Calculated properties

Q: What does PBEsol ΔSCF on r2SCAN+rVV10 geometries give for a surface Mo atom (bonded to 10 Mo, and to 3 C of the adsorbate; level with the adsorbate-free surface's top heavy atom) beside intact adsorbed PhSH on bare Mo(110) surface (adsorption density 0.89 nm⁻²) (remark: its lab check passed, but had no case like this; at best metastable, as a reacted form is lower)?
A: The binding energy E$_{b}$ of the molybdenum 3d5/2 level with respect to the Fermi energy after calibration to one experimental line is 227.70 eV and the XPS chemical shift of Mo 3d5/2 from the substrate component is -0.20 eV.